* β-Si₃N₄(0001) slab capped with 6.0 OH/nm² and 6.0 NH/nm², etch step (*N)2(*NH)SiF + HF(g) → (*N)2SiF2···*NH2 (HF adding across the Si-N back bond (to *NH), with a neighbouring group of the surface as the proton's relay), 1.50 nm² cell: transition-state theory on HSE06-D3(BJ)//r2SCAN+rVV10 (remark: r2SCAN+rVV10 missed its lab check on barriers; the surface is metastable, as it has a lower form) log10 of the rate constant in s⁻¹ for passage from the adsorbed state through the TS at 25 °C -10.6, log10 of the rate constant in s⁻¹ for passage from the adsorbed state through the TS at 250 °C -1.0, log10 of the rate constant in s⁻¹ for passage from the adsorbed state through the TS at 600 °C 4.1
* (101)-oriented alpha-cristobalite SiO₂ with a silanol number of 4.9 OH/nm2 (all single silanols), reaction O-AlMe2* + tBuOH → O-AlMe(OtBu)* + CH4 (co-reactant's ligand exchange; following O-H* + AlMe3 → O-AlMe2* + CH4; the grafted Al is bonded to one O and one OH of the surface), 1.63 nm² cell: transition-state theory on HSE06-D3(BJ)//r2SCAN+rVV10 with a ωB97M-V cluster correction (remark: r2SCAN+rVV10 missed its lab check on barriers) lg(k/s⁻¹) for passage over the barrier from the adsorbed state at 100 °C 0.8, lg(k/s⁻¹) for passage over the barrier from the adsorbed state at 200 °C 3.3, lg(k/s⁻¹) for passage over the barrier from the adsorbed state at 300 °C 4.9, lg(k/s⁻¹) for passage over the barrier from the adsorbed state at 400 °C 6.1